water-induced rupture of the Ge–Ge bond in the model germanium cluster Ge(GeH3)3-GeH3 with the aid of NH3 in aqueous medium, 1 M etchant, +3 explicit H2O, direct reaction, no adduct formed / PBE0-D3(BJ)/SMD//B3LYP-D4 (remark: this method missed its lab check) / relative Gibbs energy of the pre-reactive complex (25 °C, separated reactants as zero) 22.8 kJ/mol / Gibbs energy of the first transition state relative to the separated reactants, Ge-O forms, Ge-Ge breaks and 2 H transfers, 25 °C 132.0 kJ/mol / Gibbs free energy of the intermediate (bond cleaved, new group on the central atom) relative to the separated reactants at 25 °C 126.7 kJ/mol / relative Gibbs energy of TS2 (hydrogen transfer, 25 °C, separated reactants as zero) 140.7 kJ/mol / G(product complex) − G(separated reactants) at 25 °C 65.0 kJ/mol
monoclinic hafnium oxide [No. 14], complex formed by a scandium dopant on a hafnium site and a fluorine dopant on an oxygen site (ScHf–FO), lowest-energy configuration for each charge state / HSE06 (remark: the supercell may bias an open shell's anisotropy; not checked against measurements) / change in defect formation energy at -1.5% volumetric strain under hydrostatic deformation, charge state +1, Fermi level at the VBM 3 meV / change in defect formation energy at +1.5% volumetric strain under hydrostatic deformation, charge state +1, Fermi level at the VBM -20 meV / E_form(ε_biax = -2%) − E_form(ε_biax = 0), (001) plane, q = +1, EF = EV -40 meV / E_form(ε_biax = +2%) − E_form(ε_biax = 0), (001) plane, q = +1, EF = EV -51 meV / ΔEf (q = +1, EF = E_VBM) at -1% strain under uniaxial stress along [100] -7 meV / ΔEf (q = +1, EF = E_VBM) at +1% strain under uniaxial stress along [100] -4 meV
O vacancy complexed with added hydrogen near the interface of a SiO2 film with its Si(001) substrate, z = 0.5 Å into amorphous SiO2, with z = 0 at interface 1 / HISS (remark: one site in one model; the same calculation in HSE06 missed its lab check) / thermodynamic transition level ε(+1/0) relative to the Si valence band maximum 1.13 eV / thermodynamic transition level ε(0/-1) relative to the Si valence band maximum 1.37 eV
bare Au(111), ordered monolayer of the thiol C11H24OS (R-SH → RS* + ½ H2, R = 11-hydroxyundecyl), 5.49 molecules per nm², 2 per cell / optB88-vdW on rev-vdW-DF2 geometries (remark: not checked against measurements; without the metal adatoms that real thiolates bind; without the herringbone reconstruction) / reaction energy per molecule relative to the uncoated surface and gas-phase molecules (negative = favorable) -1.77 eV
self-trapped holes (a peroxide at charge +2) in amorphous Ga-Zn oxide (Ga:Zn = 1:2), on atoms close to (within a few Å) an O site at the valence band edge, originally O–Zn = 1.94, 1.95, 1.99, 2.04 Å, EF at the conduction-band minimum, vs the undefected film / DD-PBE0 (remark: a learned potential made the glass; not checked against measurements, and a related check on crystals missed; one site in one model) / defect formation energy, q = +2 5.80 eV
gas-phase protolysis Ru(CH3)Cp(CO)2 + CH3OH → Ru(CH3O)(CH3)(CO)2 + CpH / ωB97M-V//ωB97X-D3(BJ) (remark: this method missed its lab check on activation energies; the saddle lies below the separated products) / H(TS) − H(separated reactants) at 298 K on the singlet (S = 0) surface 139.3 kJ/mol
diamond cubic Si [Fd-3m], interstitial Co, charge 0, spin 1/2, about D3d symmetry, nucleus: Co with 6 Si at 2.33 Å, part of the defect and with the most spin / DD-PBE0 on HSE06 geometries (remark: transition-metal guests' couplings missed their lab check; not HSE06's ground state; the orbital term is left out, and may be large) / ⁵⁹Co Fermi contact coupling constant 203 MHz / ⁵⁹Co dipolar hyperfine term A_dip (A∥ = A_iso + 2A_dip) 137 MHz
α-cristobalite SiO2(101) surface with 4.9 single silanol groups per nm², band of the symmetric Mo-Cl stretch of Cl bonded to Mo (one mode per cell) at the reacting site before the step O-MoCl4* + AlEt3 → O-MoEtCl3* + AlEt2Cl (earlier: MoCl5 binds at O-H and loses Cl as HCl), cell area 1.6 nm² / rev-vdW-DF2 (remark: not checked against measurements) / absolute IR intensity A per cell (E-field perpendicular to the surface) 18 km/mol
amorphous In-Ga oxide (In:Ga = 2:1), O atom (bonded to 1 In and 2 Ga; 3.04 Å from the defect) at an O vacancy holding one H (charge +1; as H on metal; the missing O was bonded to 2 In and 1 Ga; nearest metals Ga at 2.0 Å, In at 2.1 Å, In at 2.2 Å, In at 3.4 Å and In at 3.6 Å) / r2SCAN (remark: not checked against measurements; a learned potential made the glass; includes a lasting rearrangement of the glass; without the cell's charged background, about 0.2 eV higher per unit of positive charge; with the core hole its sign may differ) / O 1s BE shift (initial state only) vs. mean O BE of the defect-free film 0.57 eV / O 1s BE shift (initial state only, same atom, defective minus pristine) 0.14 eV
Cu substituting for Si at the Σ9 (221)[1-10] symmetric tilt grain boundary in fluorite CoSi2, 0.79 solute atoms per nm² / r2SCAN / minimum Cu-Si distance 2.24 Å / minimum Cu-Co distance 2.29 Å / Cu solute Bader net charge -0.18 e / normal expansion relative to the clean grain boundary -0.02 Å
polar orthorhombic Hf0.5Zr0.5O2 (space group Pca2_1) with 6.25% of the cations replaced by Ba and 12.5% by Nb, fully relaxed, one Hf13Zr13Nb4Ba2O64 special quasirandom structure (SQS), single-domain, x_1 along the long axis and x_3 along P, with P referenced to fluorite / r2SCAN (remark: not checked against measurements) / e33 -1.61 C m⁻² / e31 -2.97 C m⁻² / e32 -2.46 C m⁻² / e15 -0.43 C m⁻² / e24 0.60 C m⁻²
gaseous RhCp(vtms)(CO)⁺, doublet, cation of: carbonyl(cyclopentadienyl)(vinyltrimethylsilane)rhodium / ωB97X-D3(BJ) / ZPVE 6.826 eV
cubic aluminum antimonide [No. 216], iridium dopant on an aluminum site (IrAl) / r2SCAN+rVV10 (remark: this charge state isn't settled) / Bader charge on Ir for defect charge state q = -2 -0.77 e
Mo3Si [Pm-3n], Be migration by the interstitial mechanism / r2SCAN (remark: not checked against measurements) / migration energy for three-dimensional diffusion 0.09 eV / formation energy of the highest transition state for Be migration, referenced to bulk Be 4.65 eV
initially bare 4H-SiC(11-20) after adsorption of 14.9 Cl per nm², removal of one surface atom as SiCl3(g), 1.07 nm² surface cell / RPBE//r2SCAN+rVV10 (remark: not checked against measurements; a rebuilt layer, which a real surface needn't reach; an upper bound) / removal energy at the easiest site found, with any ligands taken from the surface 3.97 eV
amorphous mixed oxide of indium, gallium and zinc in the atomic proportions 1:4:1, Ga atom (bonded to 5 O; to 4 O without the defect; 3.46 Å from the defect) at an O vacancy holding two H (charge 0; as two H on metals; the missing O was bonded to 1 In, 1 Ga and 1 Zn; nearest metals Ga at 1.7 Å, Zn at 2.1 Å, In at 2.3 Å, Ga at 3.3 Å and Ga at 3.7 Å) / r2SCAN (remark: such values missed their lab check; a learned potential made the glass) / C_Q(⁷¹Ga) -22.2 MHz / quadrupole asymmetry parameter η 0.27
oxidation of the Ge–Si bond in Ge(OSiH3)2(SiH3)-SiH3 (a cluster model of native-oxide-covered SiGe) by aqueous H2O2, 3 additional explicit water molecules, 1 M etchant, stepwise oxidation / r2SCAN-D4/SMD//B3LYP-D4 (remark: this method missed its lab check; the change with temperature is unreliable; ωB97M-V's barriers for Ge and SiGe are far above those from measured etch rates) / common logarithm of the transition-state theory (TST) rate per bond per second in 1 molar etchant at 80 °C 0.3
surface reaction CF2C(O)CC(CF3)O* → CF3C(O)CC(CF)O* + F* over θ-CuAl2(101) (Al/Cu termination) / rev-vdW-DF2 (remark: not checked against measurements) / reaction energy with each species adsorbed separately -1.39 eV
amorphous mixed oxide of indium, gallium and zinc in the atomic proportions 1:3:6, O atom (bonded to 1 Ga and 3 Zn; 3.09 Å from the defect) at interstitial H (charge +1; as a hydroxyl; nearest metals Ga at 2.4 Å, Zn at 2.6 Å, Zn at 2.6 Å, Ga at 2.8 Å and Zn at 3.1 Å) / LAK on r2SCAN geometries (remark: such values missed their lab check; a learned potential made the glass) / C_Q(¹⁷O) -3.21 MHz
monoclinic tungsten trioxide [No. 14], cerium dopant on a tungsten site (CeW), using elemental reference phases for the atomic chemical potentials / rev-vdW-DF2 with HSE06 band edges (remark: not checked against measurements) / defect formation energy at mid-gap 1.02 eV / most stable charge state with the Fermi level at midgap -2 e
hydroxylated α-Al2O3(0001) surface with 15.3 bridging OH groups per nm², Ga atom (bonded to 3 N, and to O of the surface) of intact adsorbed Ga(NMe2)3, adsorbate coverage of 0.73 per nm² / r2SCAN ΔSCF on r2SCAN+rVV10 geometries (remark: not checked against measurements) / core-level Ga 2p3/2 binding-energy shift (relative to Ga bonded to 3 N in gaseous Ga(NMe2)3) -1.05 eV / initial-state part of the Ga 2p3/2 shift (relative to Ga bonded to 3 N in gaseous Ga(NMe2)3) -0.43 eV / final-state (screening) part of the Ga 2p3/2 shift (relative to Ga bonded to 3 N in gaseous Ga(NMe2)3) -0.62 eV
Si–Si bond rupture in aqueous medium with HF as the etching species (silicon represented by the cluster Si(OH)3–SiH2F), 3 additional explicit water molecules, 1 M etchant, associative pathway, not the lowest path found / ωB97M-V/C-PCM//B3LYP-D4 (remark: this method missed its lab check) / Gibbs free energy of activation ΔG‡ at 25 °C for the greatest climb from the reactants or any previously reached minimum 81.7 kJ/mol
the reaction Ta(CH3)NCl2* → TaNCl2* + CH3* on N-terminated ε-TaN(10-11) / harmonic transition-state theory on rev-vdW-DF2 (remark: this method missed its lab check on barriers; an earlier saddle may be higher) / log10 kf(200 °C) in s⁻¹ 7.5 / log10 kf(300 °C) in s⁻¹ 8.4 / log10 kf(400 °C) in s⁻¹ 9.0 / log10 of the site-normalized backward rate constant in s⁻¹ at unit coverages, 300 °C 3.8
hafnon (hafnium silicate), scandium dopant on a hafnium site (ScHf), charge -1, atom: Si with 4 O at 1.61 to 1.63 Å, 3.0 Å from the defect / r2SCAN / ground-state partial charge on silicon from Bader analysis 3.19 e / change in Si Bader charge relative to the perfect crystal 0.00 e
gallium zinc oxide (amorphous, 1 Ga per 1 Zn), O atom (neighbours Ga at 1.87 Å (which has 4 O), Zn at 1.99 Å (4 O), Zn at 2.04 Å (4 O), Zn at 2.08 Å (4 O)), no defects, quench #8, broadening = 1 eV, energy calibrated to expt. ZnO peak / r2SCAN with half a core hole (remark: not checked against measurements; a learned potential made the glass) / O K-edge XAS peak cross-section (1st of 2 peaks) 1.25 Mb / X-ray absorption cross-section σ at the 2nd of 2 O K-edge peaks 1.11 Mb
B2H6 on chlorinated rutile TiO2(110) (2.6 terminal Cl and 2.6 bridging Cl per nm²), non-dissociative adsorption, θ = 0.87 nm⁻² / r2SCAN+rVV10 (remark: at best metastable, as a reacted form is lower in r2SCAN+rVV10) / net charge of the adsorbed species by Bader partitioning 0.06 e / vacuum level shift ΔE_vac due to adsorption -0.29 eV
scission of surface-bound RhCl(PF3)2 into surface-bound RhCl(PF3) and PF3 on Rh(211) predosed with Al to 5.6 atoms/nm², surface cell area 1.78 nm² / harmonic transition-state theory on optB88-vdW//rev-vdW-DF2 (remark: the same calculation in rev-vdW-DF2 missed its lab check on clean surfaces' barriers; may be too fast, as any rise to the separated fragments isn't counted) / log10 of the reaction probability per gas-surface collision at 300 °C 0.0
indium gallium oxide (amorphous, 1 In per 2 Ga), O atom (bonded to 1 In and 2 Ga; 3.99 Å from the defect) at an O vacancy holding one H (charge +1; as H on metal; the missing O was bonded to 2 In and 2 Ga; nearest metals Ga at 1.9 Å, In at 2.1 Å, In at 2.3 Å, Ga at 2.5 Å and Ga at 3.7 Å) / HSE06 on r2SCAN geometries (remark: such values missed their lab check; a learned potential made the glass; the structure isn't a minimum in HSE06) / C_Q(¹⁷O) 6.29 MHz
the aqueous cleavage of the Si-Br bond of Si(SiH3)3-Br (a cluster model of silicon after a halogen's etch) by HF2⁻, 2 further explicit waters, etchant at 1 mol/L, associative path / ωB97M-V/SMD//B3LYP-D4 (remark: this method missed its lab check; no saddle was found, so a constrained structure stands in for it) / electronic energy of transition state 1 (silicon–fluorine bond formation) referenced to the infinitely separated reactants -22.4 kJ/mol / ΔE(TS2, Si–Br cleavage) relative to separated reactants -78.9 kJ/mol
wurtzite GaN [P63mc], Rh on Ga's site, charge -1, spin 3/2, about C3v symmetry, nucleus: Ga with 4 N at 1.93 to 1.95 Å, 6.38 Å from the atom with the most spin, mean of 6 alike / DD-PBE0 on HSE06 geometries / spin density integrated over the atom's Voronoi cell 0.001 electrons
MoCl5 adsorbed on Cl-precovered Mo(321) with 7.2 Cl atoms per nm², surface cell area 1.11 nm² / r2SCAN+rVV10//rev-vdW-DF2 (remark: the same calculation in rev-vdW-DF2 missed its lab check on clean surfaces; the layer rearranges into a higher form than its reference, and a lower one may exist; an adsorbed state may be short-lived; it may split as it lands) / adsorption energy penalty vs. the clean surface (positive = weaker binding) 4.41 eV
diamond-cubic germanium, complex formed by an interstitial lithium atom and a substitutional gallium impurity (Li_i–Ga_Ge), at the measured lattice, charge 0, C3v symmetry, local vibrational mode: the 2nd highest of 2, 2-fold degenerate / HSE06 / harmonic mode frequency ω (64-site supercell, Brillouin zone sampled at one point) 343 1/cm